Computed values

PBEsol ΔSCF on r²SCAN+rVV10 geometries run on hydroxyl-covered (0001) face of alpha-Al₂O₃ bearing 15.3 bridged OH groups per square nanometre, O atom (in C2F3O2; bonded to C; accepting an H bond from O) of the adsorbed product of the step OH* + CF3COOH → O2CCF3* + H2O, coverage 0.73 per nm² (remark: its lab check passed, but had no case like this; the product may have lower forms; less sure, as electrons probably drifted into a level that the hole pulls down) finished: O 1s XPS peak position on a binding-energy scale zeroed at the adsorbate-free surface's vacuum level and calibrated with one measured line = 536.36 eV, O 1s BE shift from the substrate signal = 2.02 eV
HSE06 ΔSCF on r²SCAN+rVV10 geometries run on α-cristobalite SiO2(101) with 4.9 single silanols per nm², surface O atom (bonded to H and Si, and to Hf of the adsorbate; donating an H bond to O; level with the adsorbate-free surface's top heavy atom) beside the adsorbed product of the step O-H* + HfCl4 → O-HfCl3* + HCl, coverage 0.61 per nm² (remark: its lab check passed, but had no case like this; the product may have lower forms) finished: O 1s XPS peak position on a binding-energy scale zeroed at the adsorbate-free surface's vacuum level and calibrated with one measured line = 539.34 eV, O 1s BE shift from the substrate signal = 1.38 eV
HSE06 ΔSCF on r²SCAN+rVV10 geometries run on amorphous HfO2 with 6.7 OH per nm², surface O atom (bonded to H and Hf, and to Hf of the adsorbate; 1.5 Å below the adsorbate-free surface's top heavy atom) beside the adsorbed product of the step O-H* + HfCl4 → O-HfCl3* + HCl, coverage 0.84 per nm² (remark: its lab check passed, but had no case like this; one small patch, and a learned potential made the glass; the product may have lower forms) finished: O 1s XPS peak position on a binding-energy scale zeroed at the adsorbate-free surface's vacuum level and calibrated with one measured line = 536.68 eV, O 1s BE shift from the substrate signal = 2.33 eV